First-principles data

With HSE06, we obtain for a neutral Zr vacancy defect (site 2 of 4) in rhombohedral Zr2B in R3m (24-atom cell) a density of states within about 0.4 eV of the Fermi level of 0.604 states/eV per atom.

Calculations on a neutral Mg-on-Sb antisite in Mg7Sb in P-6m2 (48-atom cell) with vdW-DF-cx (remark: doubtful) yield a density of states within about 0.4 eV of the Fermi level of 0.430 states/eV per atom.